Calculated properties

With PBE+D3(BJ), we obtain for a sheet of TaWS3Se (C2/m) (2 layers) a cleavage energy Ecl of 0.6 J m-2.
Calculations on LaCuAl₃ (100) (I4mm, No. 107) (8.5 Å film) with DFT-PBEsol yield a calculated VBM–CBM gap of 0.0 eV.
Calculations on LiNH2O3 (P21/c) with rev-vdW-DF2 yield a calculated VBM–CBM gap of 2.8 eV.
Calculations on S_{I} in a sheet of LuTlPI (25% S) with TPSS (remark: doubtful) yield an E_vac − EF of 5.3 eV.
Calculations on Br_{Se} in MgCdSSe (R3m, No. 160) (25% Br) with revPBE yield a calculated largest energy gap near the Fermi level of 1.648 eV and a calculated electronic gap between occupied and empty levels of 0.000 eV.
Calculations on a neutral O vacancy (site 2 of 6) in Hf3ZrO8 (Amm2) (24-atom cell) with DFT-PBEsol yield a maximum host-atom displacement Δr_max of 0.073 Å.
With LDA (VWN), we obtain for the (10-10) surface of SiC (P63/mmc) (12.4 Å film) a calculated VBM–CBM gap of 0.0 eV. Experiment gives bulk SiC (6H) a band gap of 3.03 eV (indirect; same value listed for 0 K and room temperature).
With HSEsol, we obtain for a two-dimensional crystal of HfSeS a calculated VBM–CBM gap of 1.5 eV.
Calculations on Ta₃W₂Cr₃N₄ (P4mm, No. 99) with revPBE yield a density of electronic states g(E) within roughly 0.4 eV on either side of the Fermi level of 0.381 states/eV per atom.
Calculations on Tl₄BrCl₃ (Pm3̄m, No. 221) with MACE-MPA-0 (machine-learned potential) yield a volume of 36 Å^3/atom.
Calculations on CuPt-ordered InGaP₂ (112̄0) (4.0 Å film) with DFT (LDA) (remark: doubtful: it includes the strain energy of another functional's geometry) yield a γ_surf of 0.7 J m-2.
With DFT-PBE, we obtain for TaN (101̄0) (P6̄2m, No. 189) (7.6 Å film) a density of electronic states g(E) within roughly 0.2 eV on either side of the Fermi level of 0.381 states/eV per atom.